Simulation summary

r²SCAN run on lithium orthotantalate (space group No. 13), (001) face, Li3TaO4-terminated, with Li3TaO4 beneath finished: surface relaxation Δz of the outer Ta atoms (relative to the slab center, outward positive) = -0.01 Å
r²SCAN run on Cs2RbCo(CN)6 (space group No. 14), (010) face, terminated by N (out of CN2), with CN (out of CN2), C, Cs, N, C, RbCo, C, N, Cs, C, CN2, CN2 and C beneath finished: surface relaxation Δz of the outer N atoms (relative to the slab center, outward positive) = -0.21 Å
r²SCAN run on Ni4Ge3Si (space group No. 11), (10-1) face, Ge-terminated, with Ni beneath finished: surface relaxation Δz of the outer Ge atoms (relative to the slab center, outward positive) = -0.12 Å
r²SCAN run on Ca3Ag2Zn (space group No. 123), (103) face, Ca3Ag2Zn-terminated, with Ca3Ag2Zn beneath finished: surface relaxation Δz of the outer Ca atoms (relative to the slab center, outward positive) = 0.03 Å, surface relaxation Δz of the outer Ag atoms (relative to the slab center, outward positive) = -0.28 Å, surface relaxation Δz of the outer Zn atoms (relative to the slab center, outward positive) = -0.25 Å